First-principles data

| compound | space group | theory | formation energy [eV/atom] |
|---|---|---|---|
| HgGa2Si4Se2 | P63/mmc | r2SCAN+rVV10 | -0.27 |
| BaGa4Te7 | Pmn21 | r2SCAN+rVV10 | -0.68 |
| RuVO4 | P2/c | r²SCAN | -1.56 |
| In2C3Te3 | P3m1 | r2SCAN+rVV10 | -0.23 |